At the DFT-HSE06 level, C14H16N2O2S (P-1) shows a calculated bandgap energy of 3.77 eV.